DFT results

formula; symmetry; system; method; remark; result
diamond cubic Si; Fd-3m, #227; (B_Si–O_i) defect complex, charge -1, C1 but nearly Cs symmetry, local vibrational mode: the 3rd highest of 5; HSE06 at r²SCAN's lattice; -; harmonic wavenumber (64-site cell, one k-point) 655 cm-1
a free-standing (010) film of 6 cation layers cut from monoclinic (P21/c) Hf0.5Zr0.5O2; -; Hf and Zr in alternate planes, with 1 × (O replaced by 2 Cl) on each face per 27 Å² cell; HSE06 on r²SCAN+rVV10 geometries; "not checked against measurements; the k-mesh can miss a band edge"; "electron affinity (from the bulk band edge, face with the higher vacuum level) 3.95 eV; electron affinity (from the bulk band edge, face with the lower vacuum level) 3.48 eV"
pristine rhodium (111) substrate; -; "Cl atom (in Cl2Si; bonded to Si) of reacted SiH2Cl2 (split into Cl2Si (on Rh) and 2 × H (on Rh)), adsorption density 1.01 nm⁻²"; RPBE ΔSCF on r²SCAN+rVV10 geometries; "its lab check passed, but had no case like this; other products may be lower"; core-level Cl 2p3/2 binding energy (from the Fermi level, calibrated to one measured line) 198.97 eV
w-Al0.75Sc0.25N with Ca at 12.5% of the metal sites and charge-balancing vacancies at 4.17% of the N sites; -; stress-free, single Al30Sc12Ca6N46 special quasirandom structure, lowest-barrier path found without constraints for polarization reversal in 48 formula units; HSE06 on r²SCAN+rVV10 geometries; not checked against measurements; switching barrier 58.5 meV per formula unit
CF3COOH on amorphous SiO2 with 4.1 Si-CH3 groups/nm²; -; not dissociated, surface concentration 0.69E14 cm-2; RPBE-D3//r²SCAN+rVV10; "not checked against measurements; one small patch, and a learned potential made the glass"; adsorption energy (negative if bound) -0.50 eV
GaMe3 adsorbed on bare Ir(111); -; coverage 0.98 per nm², reacted: split into GaCH3 (on Ir) and 2 × CH3 (on Ir), 2 Ga-C bonds opened; rev-vdW-DF2; "the same calculation in r2SCAN+rVV10 missed its lab check; other products may be lower"; reactive adsorption energy from the gas (negative if exothermic) -2.89 eV
the gas-phase reaction ZnH(OSiMe3) → Zn + SiMe3(OH); -; -; ωB97M(2)//PBE0-D3(BJ); not checked against measurements; reaction enthalpy at 298 K 56.6 kJ/mol
elementary step Mo(NH2)Cl4* → MoCl4* + NH2* on the Mo/N termination of β-Mo2N(001); -; -; RPBE//rev-vdW-DF2; -; activation barrier from the adsorbed reactant 0.96 eV